Computed values

Q: What does HSE06 on r2SCAN geometries give for an O atom (bonded to 2 In and 1 Ga; 3.75 Å from the defect) at an O vacancy (charge +2; the missing O was bonded to 3 In and 1 Ga; nearest metals In at 1.9 Å, In at 2.2 Å, Ga at 2.4 Å, In at 2.6 Å and In at 3.3 Å) in amorphous In-Ga oxide (In:Ga = 3:1) (remark: such values missed their lab check; a learned potential made the glass)?
A: The C_Q (e²qQ/h) of ¹⁷O is 4.72 MHz.

Task: estimate the HSE06 on r2SCAN geometries result for an O atom (bonded to 1 In and 2 Zn; to 2 In and 2 Zn without the defect; 3.05 Å from the defect) at an O vacancy (charge +2; the missing O was bonded to 2 In and 2 Zn; nearest metals Zn at 2.1 Å, In at 2.3 Å, Zn at 2.5 Å, In at 3.0 Å and In at 3.6 Å) in amorphous In-Zn oxide (In:Zn = 1:1) (remark: such values missed their lab check; a learned potential made the glass; includes a lasting rearrangement of the glass; the sign means little, as η is near 1).
Answer: C_Q (e²qQ/h) of ¹⁷O -1.88 MHz

Q: What does LAK on r2SCAN geometries give for an O atom (bonded to 4 Zn; 3.13 Å from the defect) at an O vacancy holding one H (charge +1; as H on metal; the missing O was bonded to 1 In and 3 Zn; nearest metals Zn at 1.7 Å, In at 1.9 Å, Zn at 2.2 Å, Zn at 2.7 Å and In at 3.3 Å) in non-crystalline In-Zn oxide of metal composition In:Zn = 1:2 (remark: such values missed their lab check; a learned potential made the glass; the sign means little, as η is near 1)?
A: The C_Q (e²qQ/h) of ¹⁷O is 2.38 MHz.

Q: What does LAK on r2SCAN geometries give for an O atom (bonded to 3 In and 1 Zn; 2.79 Å from the defect) at two interstitial H from a split H2 (charge 0; as one H on metal and a hydroxyl; the metals nearest to either H are Zn at 1.6 Å, Zn at 2.4 Å, In at 2.5 Å, Zn at 2.6 Å and In at 2.7 Å) in non-crystalline In-Zn oxide of metal composition In:Zn = 2:1 (remark: such values missed their lab check; a learned potential made the glass)?
A: The C_Q (e²qQ/h) of ¹⁷O is 3.60 MHz.

Q: What does LAK on r2SCAN geometries give for an O atom (bonded to 2 In and 1 Ga; 3.59 Å from the defect) at an O vacancy (charge +2; the missing O was bonded to 2 In, 1 Ga and 1 Zn; nearest metals In at 1.9 Å, Ga at 2.0 Å, In at 2.6 Å, In at 2.9 Å and Zn at 3.2 Å) in a-InGaZnO (In:Ga:Zn = 3:1:2) (remark: such values missed their lab check; a learned potential made the glass; includes a lasting rearrangement of the glass; the sign means little, as η is near 1)?
A: The C_Q (e²qQ/h) of ¹⁷O is -4.65 MHz.

Q: What does DFT-r2SCAN give for an O atom (bonded to 2 In and 2 Zn; 3.30 Å from the defect) at an O vacancy holding one H (charge -1; as H on metal; the missing O was bonded to 1 In and 3 Zn; nearest metals In at 1.6 Å, Zn at 2.0 Å, Zn at 2.0 Å, Zn at 2.2 Å and Zn at 3.1 Å) in a-InGaZnO (In:Ga:Zn = 2:1:3) (remark: such values missed their lab check; a learned potential made the glass; it may ionize in a larger cell; metals trap two of the electrons, and in HSE06 such forms are almost never as stable as charge +1; the sign means little, as η is near 1)?
A: The C_Q (e²qQ/h) of ¹⁷O is -2.40 MHz and the electric field gradient asymmetry parameter is 0.99.

Q: What does HSE06 on r2SCAN geometries give for an O atom (bonded to 3 In and 1 Zn; 3.23 Å from the defect) at interstitial H (charge +1; as a hydroxyl; nearest metals Ga at 2.5 Å, In at 2.7 Å, In at 3.0 Å, Zn at 3.0 Å and Ga at 3.1 Å) in amorphous In-Ga-Zn oxide (In:Ga:Zn = 1:2:1) (remark: such values missed their lab check; a learned potential made the glass; the sign means little, as η is near 1)?
A: The C_Q (e²qQ/h) of ¹⁷O is 1.80 MHz.

Q: What does HSE06 on r2SCAN geometries give for an O atom (bonded to 2 Ga and 1 Zn at 1.83 to 1.99 Å) in a-InGaZnO (In:Ga:Zn = 2:3:1) (defect-free, melt-quenched sample 5) (remark: such values missed their lab check; a learned potential made the glass)?
A: The C_Q (e²qQ/h) of ¹⁷O is -3.30 MHz.